Simulation summary

With RPBE//rev-vdW-DF2, we obtain for the elementary step H₂* → 2H* on Rh(211) with an O precoverage of 7.5 × 10¹⁴ atoms/cm² (in-plane cell area 1.07 nm²) an activation barrier relative to the adsorbed reactant of 0.04 eV, a transition-state energy relative to the separately adsorbed products of 0.33 eV and a transition-state destabilisation relative to the clean surface, both energies referenced to the gas (positive = less stable) of 0.33 eV. Calculations on substitutional Be neighboring substitutional Mg in diamond (C) (charge +1, spin 1/2, about Cs symmetry, nucleus: Mg with 1 Be at 1.91 Å and 8 C at 2.02 to 2.58 Å, part of the defect, 2.02 Å from the atom with the most spin) with HSE06 yield a CQ(²⁵Mg) of -17.4 MHz, an EFG asymmetry (Vxx − Vyy)/Vzz of 0.30, a net unpaired spin inside the atomic Voronoi polyhedron of 0.053 electrons, a spin-up minus spin-down s occupation in the atom's PAW sphere of -0.001 electrons, a p-projected spin magnetization within the atom's PAW sphere of 0.018 electrons and an integrated d spin density inside the atomic PAW sphere of 0.017 electrons.